* dried amorphous SiO₂ surface exposing strained Si sites (free OH density 1.4 nm⁻²), reaction SiCl4 → SiCl3* + Cl*, surface cell area 1.45 nm², p = 10 Pa: transition-state theory on optB88-vdW//r2SCAN+rVV10 (remark: r2SCAN+rVV10 missed its lab check on sticking probabilities; one patch of a glass that a learned potential made; the slab has a lower form; with estimated vibrations) common logarithm of the net per-site reaction rate in s⁻¹ at 150 °C, competition from other reactions ignored -5.2, common logarithm of the net per-site reaction rate in s⁻¹ at 250 °C, competition from other reactions ignored -4.3, common logarithm of the net per-site reaction rate in s⁻¹ at 350 °C, competition from other reactions ignored -3.6, common logarithm of the net per-site reaction rate in s⁻¹ at 450 °C, competition from other reactions ignored -3.1